PBEsol run on rutile TiO2(101) surface (P42/mnm, #136), 7.4 Å film finished: electron affinity = 4.57 eV [measured: TiO2 (rutile, P42/mnm): electron affinity 4 eV (single crystal, vacuum-reduced n-type, derived using Au work function 4.9 eV, Au Schottky barrier height)]
PBEsol+D3 run on ordered ZnSe0.5Te0.5 (P3m1, #156), Ag substituting for Zn (next to 3 Se and 1 Te), 1 in 18 (remark: doubtful: it includes the strain energy of another functional's geometry) finished: substitution energy = 1.36 eV
r²SCAN run on Hf2CN (R-3m, #166), neutral C-on-N antisite, 28-atom cell finished: mean outward displacement of first-shell atoms from the defect site = -0.015 Å, largest displacement magnitude among host-lattice atoms = 0.018 Å
PET-OMAD-S (machine-learned potential) run on half-Heusler ScPdSb(110) surface, 6.7 Å film finished: surface energy = 1.33 J m⁻²
PBEsol run on C14 Fe2W, Mn substituting for Fe (site 1 of 2), 4.17% Mn (remark: doubtful) finished: unit-cell parameter a = 4.624 Å, c-axis length = 7.637 Å, average distance from the impurity site to the 6 nearest atoms = 2.346 Å, change in average atomic volume = 0.108 %
HSE06@PBE run on gallium niobium oxide GaNbO4 (C2/m, #12), (100) facet, 11.9 Å film finished: ionization potential = 8.93 eV
PBE run on α-cristobalite GeO2(001) surface, 11.0 Å film finished: electron affinity = 6.18 eV
PBE run on zinc hafnium tin oxide Zn4HfSnO8 (F-43m, #216) (remark: doubtful) finished: orientationally averaged effective hole mass (harmonic average) = 1.772 m0
SevenNet-0 (machine-learned potential) run on CoNiGeSi(100) surface (P21, #4), 4.6 Å film finished: surface energy = 0.94 J m⁻²
LDA run on intermetallic TiWAl4(010) surface (Amm2, #38), 9.6 Å film finished: average DOS within approximately ±0.2 eV of the Fermi level = 0.678 states/eV per atom
MS2 run on trirutile MgSb2O6(100) surface, 7.1 Å film finished: electron affinity = 6.18 eV
r2SCAN+D3(BJ) run on Bi2Sb2SeTe5 (C2/m, #12) finished: theoretical smallest direct gap = 0.300 eV